We ran r2SCAN+rVV10 on the HgZn13Ga2Al2S16Cl8(001) surface [P-4, No. 81] and found that its semilocal IP is 8.53 eV and its semi-local DFT electron affinity (EA) is 6.40 eV.